Relaxed structures from a DFT study of one Ga atom on free-standing monolayer 1H-MoTe2 with one Te vacancy in the upper face

They can include metastable forms and reference structures, such as a clean host or a free molecule. Learned potentials proposed many of the starting structures, and made any amorphous part.

A slab (GaMo21Te41, net moment 1 μB), relaxed in r2SCAN+rVV10:
63
Lattice="15.928 3.0653 0 -10.6187 12.2614 0 0 0 18" pbc="T T F"
Ga 5.336 13.239 6.144
Te 0.019 0.061 8.085
Te 3.458 12.207 8.134
Te -1.79 3.055 8.2
Te 1.794 3.098 8.165
Te 12.373 3.097 8.171
Te -0.009 6.124 8.248
Te 3.541 6.128 8.246
Te -5.283 9.194 8.24
Te -1.768 9.191 8.243
Te 1.757 9.171 8.237
Te 5.305 9.168 8.229
Te 8.853 9.181 8.25
Te 7.128 12.232 8.186
Te -7.041 12.28 8.158
Te -3.537 12.263 8.239
Te -0.034 12.264 8.239
Te 5.32 3.076 8.259
Te 8.845 3.076 8.254
Te -3.543 6.127 8.251
Te 7.081 6.132 8.265
Te 10.613 6.138 8.263
Mo 5.228 13.326 9.825
Mo 1.752 1.035 9.885
Mo 14.217 4.019 9.918
Mo 0 4.034 9.997
Mo -3.523 4.073 10.039
Mo 3.516 4.08 10.031
Mo 10.642 4.079 10.033
Mo 1.774 7.143 10.041
Mo 5.299 7.149 10.05
Mo -5.316 7.152 10.043
Mo -1.776 7.152 10.044
Mo -3.528 10.223 10.04
Mo 0.006 10.215 10.033
Mo 3.542 10.228 10.007
Mo 7.058 10.215 10.015
Mo -7.076 10.263 9.988
Mo -5.321 13.273 10.022
Mo -1.786 13.292 10.043
Mo 1.786 13.322 9.975
Mo 7.088 4.095 10.058
Mo 8.846 7.16 10.062
Te 6.979 12.381 11.706
Te -1.713 2.946 11.784
Te 1.721 2.968 11.791
Te 5.292 3.053 11.827
Te 8.873 3.068 11.845
Te 12.5 3.06 11.787
Te -3.537 6.116 11.839
Te -0.004 6.084 11.811
Te 3.525 6.11 11.844
Te 10.637 6.122 11.839
Te -5.338 9.221 11.812
Te -1.763 9.198 11.839
Te 1.786 9.208 11.822
Te 5.296 9.223 11.822
Te 8.824 9.228 11.84
Te -7.183 12.284 11.773
Te -3.559 12.266 11.838
Te 0.03 12.286 11.8
Te 3.585 12.359 11.751
Te 7.072 6.137 11.856

A slab (GaMo21Te41, net moment 1 μB), relaxed in r2SCAN+rVV10:
63
Lattice="15.928 3.0653 0 -10.6187 12.2614 0 0 0 18" pbc="T T F"
Ga 3.36 14.207 6.061
Te 5.296 15.322 8.106
Te -1.78 3.097 8.238
Te 7.099 12.241 8.242
Te 1.786 3.037 8.295
Te 5.31 3.068 8.34
Te 8.833 3.073 8.336
Te 12.386 3.093 8.306
Te -3.542 6.134 8.329
Te 0.006 6.137 8.315
Te 3.542 6.119 8.344
Te 10.603 6.152 8.328
Te -5.297 9.2 8.317
Te -1.766 9.198 8.331
Te 1.768 9.185 8.323
Te 5.314 9.173 8.332
Te 8.843 9.199 8.337
Te -7.093 12.288 8.292
Te -3.546 12.271 8.334
Te -0.014 12.26 8.308
Te 3.558 12.253 8.304
Te 7.079 6.127 8.354
Mo 1.63 0.937 10.013
Mo 14.274 4.122 9.966
Mo 5.392 13.372 9.966
Mo 5.285 1.026 10.119
Mo -3.521 4.068 10.106
Mo -0.002 4.057 10.071
Mo 3.528 4.061 10.124
Mo 7.077 4.08 10.145
Mo 10.613 4.109 10.111
Mo -1.765 7.146 10.119
Mo 5.308 7.147 10.142
Mo -5.313 7.16 10.123
Mo 1.767 7.152 10.126
Mo 8.849 7.165 10.14
Mo -7.105 10.234 10.071
Mo -3.54 10.224 10.122
Mo 0.011 10.227 10.119
Mo 3.547 10.207 10.107
Mo 7.065 10.25 10.11
Mo -1.765 13.289 10.126
Mo 1.771 13.288 10.077
Te 12.523 3.099 11.82
Te 3.629 12.363 11.821
Te 1.699 2.942 11.86
Te -1.705 2.98 11.876
Te 5.289 3.05 11.933
Te 8.876 3.067 11.928
Te -3.534 6.114 11.908
Te 0.002 6.09 11.897
Te 3.521 6.106 11.926
Te 7.081 6.131 11.939
Te 10.64 6.133 11.919
Te -5.338 9.222 11.897
Te -1.764 9.197 11.912
Te 1.782 9.21 11.917
Te 5.307 9.216 11.919
Te 8.833 9.231 11.92
Te -7.213 12.261 11.862
Te -3.558 12.267 11.917
Te 0.031 12.282 11.906
Te 7.032 12.368 11.876

A slab (GaMo21Te41, net moment 1 μB), relaxed in r2SCAN+rVV10:
63
Lattice="15.928 3.0653 0 -10.6187 12.2614 0 0 0 18" pbc="T T F"
Ga 0.005 2.24 6.061
Te -0.001 0.013 8.11
Te 12.357 3.058 8.242
Te -7.05 12.253 8.238
Te -1.79 3.053 8.302
Te 1.79 3.051 8.307
Te 5.332 3.066 8.33
Te 8.851 3.067 8.336
Te -3.552 6.136 8.323
Te 0.002 6.142 8.31
Te 3.551 6.139 8.336
Te 10.593 6.137 8.333
Te -5.31 9.186 8.317
Te -1.773 9.19 8.33
Te 1.777 9.196 8.334
Te 5.308 9.193 8.341
Te 8.834 9.198 8.343
Te -0.006 12.248 8.318
Te -3.539 12.26 8.329
Te 3.566 12.259 8.29
Te 7.044 12.26 8.293
Te 7.072 6.131 8.353
Mo 1.741 0.901 9.968
Mo 14.188 3.973 9.967
Mo 5.303 13.442 10.012
Mo -0.001 4.081 10.078
Mo 3.556 4.08 10.112
Mo 7.087 4.079 10.14
Mo 10.649 4.081 10.111
Mo -1.772 7.138 10.119
Mo 1.77 7.145 10.126
Mo 12.373 7.15 10.107
Mo -5.312 7.152 10.126
Mo 5.3 7.156 10.145
Mo 8.839 7.156 10.142
Mo -7.109 10.234 10.071
Mo -3.549 10.216 10.119
Mo 0.002 10.212 10.122
Mo 3.55 10.238 10.119
Mo 7.06 10.24 10.123
Mo -5.339 13.273 10.106
Mo -1.766 13.282 10.123
Mo 1.795 13.297 10.072
Te -1.731 2.936 11.823
Te 1.728 2.93 11.82
Te 5.297 3.044 11.919
Te 8.883 3.061 11.921
Te 12.5 3.052 11.876
Te -3.538 6.112 11.917
Te -0.001 6.092 11.905
Te 3.524 6.105 11.928
Te 7.075 6.127 11.939
Te 10.634 6.122 11.918
Te -5.349 9.212 11.896
Te -1.775 9.19 11.914
Te 1.781 9.207 11.917
Te 5.303 9.22 11.932
Te 8.833 9.223 11.927
Te -7.188 12.246 11.878
Te -3.56 12.263 11.908
Te 0.034 12.272 11.896
Te 3.604 12.376 11.863
Te 7.005 12.382 11.861

A slab (GaMo21Te41, net moment 1 μB), relaxed in r2SCAN+rVV10:
63
Lattice="15.928 3.0653 0 -10.6187 12.2614 0 0 0 18" pbc="T T F"
Te -7.027 12.243 7.149
Te -1.795 3.117 7.164
Te 1.78 3.079 7.199
Te 8.827 3.069 7.228
Te 12.327 3.061 7.166
Te -3.543 6.144 7.221
Te 3.542 6.138 7.234
Te 7.068 6.13 7.238
Te -1.76 9.196 7.224
Te 1.769 9.188 7.229
Te 8.851 9.184 7.227
Te 3.532 12.243 7.198
Te 7.12 12.225 7.154
Te -3.524 12.262 7.226
Te 5.297 3.059 7.269
Te 15.917 3.071 7.31
Te 0.002 6.125 7.263
Te 10.61 6.134 7.257
Te -5.301 9.198 7.256
Te 5.309 9.203 7.271
Te 0.01 12.263 7.263
Mo 1.918 1.021 8.971
Mo -0.024 4.035 9.02
Mo -3.517 4.112 9.023
Mo 3.503 4.107 9.035
Mo 7.086 4.095 9.041
Mo 10.607 4.057 9.026
Mo 13.995 4.178 8.971
Mo -5.31 7.127 9.029
Mo 5.307 7.135 9.045
Mo -1.792 7.165 9.032
Mo 1.792 7.162 9.041
Mo 8.824 7.16 9.038
Mo -7.123 10.248 9.006
Mo -3.506 10.232 9.03
Mo 0.008 10.19 9.037
Mo 3.504 10.236 9.034
Mo 7.118 10.249 9.029
Mo -5.317 13.231 9.028
Mo 5.378 13.156 8.969
Mo -1.786 13.3 9.034
Mo 1.805 13.329 9.022
Ga 15.846 3.117 10.241
Te 1.749 3.015 10.813
Te 5.292 3.05 10.804
Te -1.781 3.057 10.844
Te 8.843 3.067 10.843
Te 12.387 3.077 10.845
Te -3.54 6.134 10.837
Te -0.005 6.11 10.799
Te 7.073 6.129 10.849
Te 10.62 6.13 10.802
Te -5.319 9.207 10.786
Te -1.765 9.195 10.841
Te 1.771 9.198 10.85
Te 5.313 9.215 10.806
Te 8.851 9.198 10.839
Te -3.535 12.259 10.836
Te 0.019 12.271 10.797
Te 3.574 12.301 10.815
Te 7.095 12.287 10.846
Te 3.535 6.129 10.851
Te -7.092 12.236 10.851

A slab (GaMo21Te41, net moment 1 μB), relaxed in r2SCAN+rVV10:
63
Lattice="15.928 3.0653 0 -10.6187 12.2614 0 0 0 18" pbc="T T F"
Te 5.442 15.11 6.843
Te -6.883 12.162 6.868
Te -1.837 3.265 6.996
Te -0.003 6.301 7.028
Te 1.654 3.043 7.065
Te 5.276 3.055 7.119
Te -3.558 6.172 7.114
Te -5.279 9.159 7.107
Te -1.759 9.25 7.139
Te 7.079 12.172 7.09
Te 8.874 3.073 7.243
Te 3.497 6.113 7.154
Te 7.039 6.099 7.204
Te 10.572 6.074 7.225
Te 8.829 9.147 7.175
Te 1.782 9.243 7.199
Te 5.276 9.172 7.197
Te -3.461 12.287 7.158
Te 0.049 12.332 7.227
Te 3.513 12.271 7.252
Te 12.615 3.252 7.612
Mo 1.986 0.755 8.624
Mo -0.45 1.651 8.671
Mo -0.13 4.352 8.836
Mo -7.089 10.213 8.838
Mo 3.45 4.013 8.88
Mo -5.31 7.152 8.934
Mo -1.766 7.186 8.918
Mo 1.724 7.154 8.949
Mo 12.303 7.232 8.94
Mo -3.552 10.227 8.923
Mo -5.343 13.244 8.877
Mo 5.412 13.298 8.897
Mo 7.004 4.033 8.981
Mo 5.252 7.118 8.98
Mo 8.81 7.132 9
Mo -0.022 10.24 8.981
Mo 3.555 10.217 9.018
Mo 7.072 10.205 8.962
Mo -1.75 13.289 9.026
Mo 10.526 4.107 9.126
Mo 1.739 13.207 9.141
Ga 14.271 2.81 9.82
Te 1.502 2.808 10.466
Te -1.832 3.013 10.594
Te 5.171 2.995 10.711
Te 3.453 6.028 10.723
Te -3.54 6.179 10.743
Te -5.347 9.212 10.692
Te -1.813 9.202 10.739
Te -7.146 12.204 10.668
Te -3.602 12.254 10.729
Te 7.116 12.308 10.721
Te 7.015 6.091 10.774
Te -0.042 6.183 10.777
Te 10.591 6.197 10.818
Te 1.752 9.187 10.769
Te 5.32 9.157 10.783
Te 8.843 9.21 10.758
Te 3.662 12.253 10.844
Te 8.714 3.045 10.85
Te -0.06 12.189 10.872
Te 12.085 2.968 11.157

A slab (GaMo21Te41, net moment 1 μB), relaxed in r2SCAN+rVV10:
63
Lattice="15.928 3.0653 0 -10.6187 12.2614 0 0 0 18" pbc="T T F"
Te 1.814 3.121 7.148
Te 3.514 12.197 7.143
Te 12.383 3.039 7.178
Te -1.752 3.086 7.173
Te 8.866 3.051 7.227
Te -3.527 6.127 7.226
Te 3.577 6.134 7.223
Te 7.113 6.118 7.235
Te -1.761 9.183 7.222
Te 1.778 9.171 7.219
Te 8.878 9.17 7.23
Te -3.511 12.248 7.224
Te 7.109 12.215 7.186
Te -7.027 12.258 7.186
Te 5.336 3.056 7.266
Te 0.015 6.12 7.26
Te 10.658 6.108 7.277
Te -5.306 9.192 7.272
Te 5.333 9.184 7.263
Te -10.584 12.241 7.314
Te 0.017 12.243 7.26
Mo 1.908 1.15 8.973
Mo 0.048 4.022 9.01
Mo 10.649 4.016 9.033
Mo -3.465 4.098 9.032
Mo 3.529 4.102 9.025
Mo 7.129 4.088 9.041
Mo 14.085 4.136 8.962
Mo -5.294 7.113 9.039
Mo 5.341 7.118 9.037
Mo 8.86 7.147 9.043
Mo -1.782 7.157 9.033
Mo 1.817 7.151 9.027
Mo -7.122 10.241 9.025
Mo -3.499 10.225 9.035
Mo 0.013 10.168 9.028
Mo 3.519 10.224 9.022
Mo 7.136 10.218 9.03
Mo 5.27 13.096 8.974
Mo -5.282 13.235 9.029
Mo -1.774 13.285 9.035
Mo 1.852 13.266 9.009
Ga -10.488 12.183 10.237
Te -1.71 3.024 10.826
Te 8.877 3.047 10.848
Te 12.459 3.032 10.818
Te 5.325 3.054 10.8
Te -3.517 6.12 10.845
Te 0.02 6.103 10.786
Te 3.565 6.124 10.838
Te 7.109 6.118 10.849
Te 10.667 6.103 10.799
Te -5.314 9.2 10.795
Te -1.755 9.183 10.842
Te 1.784 9.178 10.834
Te 5.327 9.193 10.798
Te 8.872 9.182 10.85
Te -3.521 12.249 10.847
Te 0.036 12.248 10.788
Te -7.089 12.274 10.831
Te 7.066 12.262 10.833
Te 1.789 3.069 10.856
Te 3.548 12.243 10.857

A slab (GaMo21Te41, net moment 1 μB), relaxed in r2SCAN+rVV10:
63
Lattice="15.928 3.0653 0 -10.6187 12.2614 0 0 0 18" pbc="T T F"
Te 3.495 12.227 7.149
Te 12.33 3.047 7.151
Te -1.786 3.078 7.195
Te 1.794 3.118 7.165
Te 8.833 3.07 7.225
Te -3.548 6.134 7.227
Te 3.551 6.148 7.226
Te 7.08 6.141 7.235
Te -1.776 9.185 7.222
Te 1.76 9.182 7.224
Te 8.851 9.191 7.231
Te 7.083 12.246 7.196
Te -7.022 12.255 7.158
Te -3.528 12.256 7.218
Te 0.007 0.007 7.309
Te 5.312 3.071 7.258
Te -0.006 6.119 7.264
Te 10.621 6.128 7.271
Te -5.317 9.196 7.263
Te 5.307 9.211 7.27
Te -0.006 12.252 7.257
Mo 1.934 1.112 8.967
Mo 0.018 4.028 9.02
Mo 10.621 4.036 9.028
Mo -3.508 4.108 9.033
Mo 3.513 4.114 9.024
Mo 7.097 4.107 9.037
Mo 14.005 4.089 8.969
Mo -5.314 7.125 9.039
Mo 5.31 7.141 9.04
Mo -1.801 7.159 9.035
Mo 1.792 7.159 9.033
Mo 8.829 7.166 9.043
Mo -3.516 10.23 9.03
Mo -0.007 10.179 9.029
Mo 7.114 10.243 9.033
Mo -7.116 10.267 9.017
Mo 3.492 10.252 9.027
Mo -5.303 13.247 9.021
Mo 5.235 13.157 8.968
Mo -1.796 13.297 9.027
Mo 1.813 13.309 9.005
Ga 0.077 0.058 10.238
Te -1.758 3.013 10.815
Te 12.395 3.039 10.847
Te 1.778 3.056 10.842
Te 5.304 3.063 10.797
Te 8.845 3.063 10.838
Te -3.541 6.127 10.849
Te -0.003 6.106 10.794
Te 3.541 6.135 10.843
Te 7.077 6.137 10.848
Te 10.628 6.118 10.802
Te -5.326 9.21 10.794
Te -1.775 9.191 10.841
Te 1.762 9.192 10.837
Te 5.302 9.22 10.801
Te -7.082 12.272 10.844
Te -3.539 12.259 10.836
Te 0.01 12.263 10.783
Te 3.521 12.288 10.848
Te 7.044 12.307 10.811
Te 8.847 9.202 10.851
